Within PBEsol, a (100) thin film of HgIn2 (≈9 Å thick, Hg → Ag substitution at the outermost Hg sites) is found to have an electron work function of 4.1 eV.
A (111) thin film of In (thickness ≈ 10 Å) was studied in PBE, where its electron work function equals 3.8 eV.
Within PBE, cubic AlCoNi (110) (F-43m) (film 9.7 angstroms in thickness) is found to have an electron work function of 4.6 eV.
Within PBE, the (110) surface of delta′-Ti2N (I41/amd) (5.8 Å film) is found to have an electron work function of 3.3 eV.
Within PBE, rhombohedral CClLa2 (11-20) (R-3m) (film 7.6 angstroms in thickness) is found to have an electron work function of 1.4 eV.
Within PBE, cubic As2Ni (110) (Fm-3m) (film 8.3 angstroms in thickness) is found to have an electron work function of 4.7 eV.
Within PW91, tetragonal C2TaV (110) (P4/mmm) (film 8.6 angstroms in thickness) is found to have an electron work function of 3.8 eV.
Within PBE, a nanosheet of orthorhombic MoS4Sn (Pmmn) (2 monolayers) is found to have an electron work function of 5.9 eV.